[GGA-PBE] rubidium iodide (RbI) (space group Fm3̄m, #225), with the lattice vectors of RbBr: ε_s = 4.4; vs measured: unstrained RbI (NaCl structure, Fm-3m): static permittivity = 5 (350 K)
[MACE-MPA-0 (machine-learned potential)] SnZnPAs (space group P3m1, #156): minimum optical phonon frequency ω_min at the Γ point (imaginary modes negative) = 60.86 cm-1
[rVV10] PbScPI₂ (space group P6̄m2, #187): volume = 38.8 Å³/atom
[PET-OMAD-S (machine-learned potential)] Zn₃In₃Lu₂ (space group Pmm2, #25): polycrystalline shear modulus in the Voigt-Reuss-Hill approximation = 25.98 GPa, VRH Young's modulus = 69.03 GPa
[HSEsol] ZrWS₄ (space group C2, #5) (remark: doubtful: it includes the strain energy of another functional's geometry): energy difference ΔE with respect to the I4̄ ordered configuration = -84.29 meV atom⁻¹
[GGA-PBE] potassium niobate (KNbO₃) (space group Amm2, #38): computed minimum direct energy gap = 2.826 eV
[GGA-PBEsol] PbZnCdO₄ (space group Pmma, #51) (remark: doubtful: it includes the strain energy of another functional's geometry): formation energy per atom = -1.17 eV/atom
[PET-OMAD-S (machine-learned potential)] ReRu3 (space group P63/mmc), +2.25% biaxial strain in the (10-10) plane: strain-induced change in total energy = 25.55 meV atom⁻¹, average in-plane stress (tensile positive) = 12.75 GPa